According to PBE, InGa<sub>3</sub>Al<sub>2</sub>P<sub>2</sub>As<sub>4</sub> [#1] (+2% axial strain in the [100] direction) has a hole effective mass (harmonic mean over directions) of 0.163 mₑ.
According to r²SCAN+D4, Zn<sub>2</sub>NBr [#156] (remark: doubtful) has a hole effective mass (harmonic mean over directions) of 0.237 mₑ.
According to PBE, ScAlO<sub>3</sub> (scandium orthoaluminate) [#140] (remark: doubtful) has a hole effective mass (harmonic mean over directions) of 1.107 mₑ.
At the GFN1-xTB (tight binding) level, WMo2S4Se2 [P3m1] (+2.25% uniaxial strain along [1-100], other dimensions held) (remark: doubtful: it relaxed to a cell whose proportions differ from the given one's by over 8%) shows a hole effective mass (harmonic mean over directions) of 0.704 mₑ, a strain energy per atom of 4.364 meV/atom and a σ<sub>uniaxial</sub> (tensile > 0) of 3.370 GPa.
According to PBEsol, ScLuF<sub>6</sub> [#10] (remark: doubtful) has a hole effective mass (harmonic mean over directions) of 2.216 mₑ.
At the PBEsol level, HfSiC<sub>2</sub> [#186] shows a hole effective mass (harmonic mean over directions) of 0.382 mₑ.
According to r²SCAN+D4, CsCaH3 [Pm-3m] has a hole effective mass (harmonic mean over directions) of 0.924 mₑ.
According to BLYP, LaBiGa<sub>2</sub>O<sub>6</sub> [#146] has a hole effective mass (harmonic mean over directions) of 2.019 mₑ, a VRH shear modulus G of 54.10 GPa, a VRH Young's modulus of 138.1 GPa, a single-crystal elastic constant C11 of 220.3 GPa and a single-crystal elastic constant C12 of 100.9 GPa.
At the PBE+D3(BJ) level, Ga4TeSe3 [P3m1] (+1.2% uniaxial strain along [11-20]) shows a hole effective mass (harmonic mean over directions) of 0.139 mₑ, a strain energy per atom of 0.809 meV/atom and a σ<sub>uniaxial</sub> (tensile > 0) of 0.914 GPa.
At the TPSS level, Ga<sub>5</sub>AlN<sub>6</sub> [#146] shows a hole effective mass (harmonic mean over directions) of 0.444 mₑ.
At the PBE level, NaLaZr<sub>2</sub>O<sub>6</sub> [#123] (external pressure of 16 GPa) (remark: doubtful) shows a hole effective mass (harmonic mean over directions) of 1.411 mₑ.
At the PBEsol level, NaGaF<sub>4</sub> [#63] (remark: doubtful) shows a hole effective mass (harmonic mean over directions) of 6.693 mₑ.
According to PBEsol, ScInGa<sub>2</sub>O<sub>6</sub> [#146] (remark: doubtful) has a hole effective mass (harmonic mean over directions) of 1.894 mₑ.
According to LAK, alpha-quartz silicon(IV) oxide [#154] (+1% isotropic strain within the (0001) plane) (remark: doubtful) has a hole effective mass (harmonic mean over directions) of 3.226 mₑ.
At the PBEsol level, K<sub>4</sub>AgAuP<sub>2</sub> [#8] (remark: doubtful) shows a hole effective mass (harmonic mean over directions) of 1.744 mₑ.
According to r2SCAN, Pb<sub>2</sub>GaNbO<sub>6</sub> [#38] has a hole effective mass (harmonic mean over directions) of 0.598 mₑ, a VRH shear modulus G of 40.93 GPa and a VRH Young's modulus of 110.5 GPa.
According to PBEsol, NaLiNb<sub>2</sub>O<sub>6</sub> [#146] (-0.75% isotropic strain within the (11-20) plane) has a hole effective mass (harmonic mean over directions) of 2.411 mₑ, a strain energy per atom of 1.024 meV/atom and a ⟨σ<sub>∥</sub>⟩ (tension positive) of -1.673 GPa.
According to LDA, Mg<sub>3</sub>Cd<sub>4</sub>HgSe<sub>8</sub> [#6] (-1% isotropic strain within the (010) plane) has a hole effective mass (harmonic mean over directions) of 0.260 mₑ, a strain energy per atom of 1.250 meV/atom and a ⟨σ<sub>∥</sub>⟩ (tension positive) of -0.674 GPa.
At the SCAN level, HgZn<sub>5</sub>S<sub>4</sub>Se<sub>2</sub> [#8] shows a hole effective mass (harmonic mean over directions) of 0.422 mₑ.
According to r2SCAN, Al₂LuO₆Y [P2₁/c] has a hole effective mass (harmonic mean over directions) of 1.250 mₑ.
At the TPSS level, NaLi<sub>3</sub>C<sub>2</sub>O<sub>6</sub> [#12] (external pressure of 12 GPa) shows a hole effective mass (harmonic mean over directions) of 1.919 mₑ.
According to PBEsol, In2GeSiO7 [Cm] (+4.5% shear strain between [001] and [010]) (remark: doubtful) has a hole effective mass (harmonic mean over directions) of 2.459 mₑ.
At the vdW-DF-cx level, La<sub>2</sub>Mn<sub>2</sub>O<sub>7</sub> [#227] shows a hole effective mass (harmonic mean over directions) of 2.154 mₑ and a maximum local spin moment of 2.752 μB.
At the SCAN level, GaAlAsSb [R3m] shows a hole effective mass (harmonic mean over directions) of 0.124 mₑ.
At the r2SCAN level, HgZn<sub>5</sub>Te<sub>6</sub> [#8] (-3% isotropic strain within the (100) plane) shows a hole effective mass (harmonic mean over directions) of 0.226 mₑ, a strain energy per atom of 17.80 meV/atom and a ⟨σ<sub>∥</sub>⟩ (tension positive) of -3.276 GPa.
According to revTPSS, SnGeSi<sub>2</sub>O<sub>8</sub> [#143] has a hole effective mass (harmonic mean over directions) of 2.522 mₑ.
According to PBEsol, InGa<sub>2</sub>AlO<sub>6</sub> [#8] (-0.8% isotropic strain within the (001) plane) (remark: doubtful) has a hole effective mass (harmonic mean over directions) of 3.323 mₑ.
According to PBE+D3(BJ), NaLiBa<sub>2</sub>As<sub>2</sub> [#189] has a hole effective mass (harmonic mean over directions) of 0.261 mₑ.
According to r2SCAN, Al6Sb5As [Pm] has a hole effective mass (harmonic mean over directions) of 0.211 mₑ.
According to PBEsol, Cd<sub>6</sub>ZnS<sub>7</sub> [#8] (+3.38% [100]/[010] shear strain) has a hole effective mass (harmonic mean over directions) of 0.306 mₑ, a strain energy per atom of 2.316 meV/atom and a shearing stress (τ) of 0.919 GPa.
According to r²SCAN+rVV10, Sc<sub>2</sub>Ge<sub>2</sub>Te<sub>5</sub> [#164] has a hole effective mass (harmonic mean over directions) of 0.705 mₑ.
At the r2SCAN level, ordered Sc<sub>0.25</sub>Al<sub>0.75</sub>N [#215] (same cell size and shape as GaAl<sub>3</sub>N<sub>4</sub>) shows a hole effective mass (harmonic mean over directions) of 1.832 mₑ.